Computed values

A (11-20)-oriented surface of AuScSi (space group P-6m2) (4.2 Å film) was studied in r2SCAN, where its work function equals 4.40 eV. Within r2SCAN, Ga<sub>2</sub>InAs<sub>2</sub>Sb (space group P3m1) is found to have a computed band gap of 0.00 eV. Within HSE06@PBE, corundum-type gallium sesquioxide is found to have a computed widest gap near the Fermi level of 4.428 eV and a computed gap between filled and empty levels of 4.428 eV. As measured, it has a band gap of 5.1 eV (α, corundum). Within LDA, the point defect Cu<sub>Ti</sub><sup>0</sup> in AlCuTi (space group P3m1) (27-atom cell) (remark: doubtful) is found to have a net spin moment of the cell of 0.000 μB and a largest spin moment on one atom of 0.000 μB. A (11-20)-oriented surface of CuPt-type In<sub>0.5</sub>Ga<sub>0.5</sub>As (4.2 Å film) was studied in r2SCAN, where its ionization potential equals 5.40 eV. Within vdW-DF2, a (111)-oriented surface of Bi<sub>3</sub>La (space group Pm-3m) (5.8 Å film) is found to have a surface energy of 0.44 J/m². Within PET-MAD-S 1.6 (machine-learned potential), WMo<sub>2</sub>TiGe<sub>8</sub> (space group Pm) is found to have a shear modulus (Hill average) of 102.2 GPa, a Young's modulus (Hill average) of 248.2 GPa, a highest zone-centre vibration of the computed cell of 325.8 cm⁻¹, an energy of mixing from TiMo3Ge8 and TiW3Ge8 in the Pm structure of 2.702 meV/atom, a Poisson's ratio (Hill average) of 0.215 and a longitudinal speed of sound in a polycrystal of 5.653 km/s. Within rSCAN, MoGeSi (space group Pmn2<sub>1</sub>) is found to have a density of states within about 0.4 eV of the Fermi level of 0.104 states/eV per atom. Within PBEsol, a neutral Mo-on-S antisite in a sheet of MoS2 (36-atom cell) (remark: doubtful) is found to have an electron affinity of 4.52 eV. Within r2SCAN, alpha-CTa<sub>2</sub> (space group P-3m1) is found to have a density of states within about 0.2 eV of the Fermi level of 0.216 states/eV per atom and a mean Fermi velocity of 5.005 10⁵ m/s. Within rev-vdW-DF2, Fe substituting for Ti in TiPtS2Se2 (space group P-3m1) (1 in 4) is found to have a density of states within about 0.4 eV of the Fermi level of 0.459 states/eV per atom, a spin polarisation near the Fermi level of -22.62 %, a net spin moment of the cell of 1.18 μB and a largest spin moment on one atom of 1.237 μB. Within optB88-vdW, a (100)-oriented surface of MnP-type zirconium monotelluride (space group Pnma) (7.4 Å film) is found to have a work function of 4.63 eV.